[r²SCAN+rVV10] a-SiO₂ (4.1 OH/nm²), C atom (in C4H12NSi; bonded to 3 H and N; one of 2 alike) of the adsorbed product of the step O-H* + SiMe2(NMe2)2 → O-SiMe2(NMe2)* + HNMe2, adsorbed at an areal density of 0.69/nm² (remark: one small patch, and a learned potential made the glass; the surface is metastable, as it has a lower form; the product may have lower forms): minimum C–H bond length = 1.09 Å, largest bonded C–H distance = 1.10 Å, C–N bond length = 1.47 Å, vertical position with respect to the top non-H surface atom prior to adsorption = -0.7 Å